Calculations on S impurity at the coincidence interface of (110)-oriented Mo and (0001)-oriented Ru (substituting on the most compressed Mo site, one solute atom per 1.05 nm², matched at 15:16 surface cells, rotated by 24.7°, Ru strained by 3% and 0.9%) with r²SCAN (remark: not checked against measurements; an idealized interface, with no sites tried inside the Ru) yield an E$_{seg}$ relative to a substitutional site in bulk Mo (negative if bound) of -0.90 eV.
Calculations on Mn in bcc Mo at the Σ = 3 symmetric tilt boundary, GB plane (111), rotation axis [1$\bar{1}$0] (Mo-site substitution at the loosest site, GB area per solute 0.69 nm²) with r²SCAN (remark: this method missed its lab check) yield an E$_{seg}$ relative to a substitutional site in bulk Mo (negative if bound) of -0.35 eV.
With GGA-PBEsol, we obtain for Re at the Mo(110)/TiN(111) coincidence interface with Ti-terminated TiN (0.98 nm² of interface per solute atom, surface cell ratio 14:13, relative rotation 0.8°, residual TiN strain 0.2% / -2.7%) (remark: not checked against measurements; an idealized interface, with no sites tried inside the TiN) a segregation energy at the most stable site, relative to a substitutional site in bulk Mo (negative = favorable segregation) of -0.30 eV.
With GGA-PBEsol, we obtain for sulfur at the coincidence-lattice interface of molybdenum (110) with the (0001) face of β-phase Si$_{3}$N$_{4}$ (1.05 nm² of interface per solute atom, surface cell ratio 15:2, relative rotation 19.5°, residual Si$_{3}$N$_{4}$ strain 3.6% / 1.5%) (remark: not checked against measurements; an idealized interface, with no sites tried inside the Si3N4) a segregation energy at the most stable site, relative to a substitutional site in bulk Mo (negative = favorable segregation) of -2.18 eV.
Calculations on Si at the coincidence interface of Mo(110) with Si-terminated 3C-SiC(111) (0.84 nm² of interface per solute atom, surface cell ratio 6:5, relative rotation 19.5°, residual SiC strain 2.3% / 0.2%) with r²SCAN (remark: not checked against measurements; an idealized interface, with no sites tried inside the SiC) yield a segregation energy at the most stable site, relative to a substitutional site in bulk Mo (negative = favorable segregation) of -0.46 eV.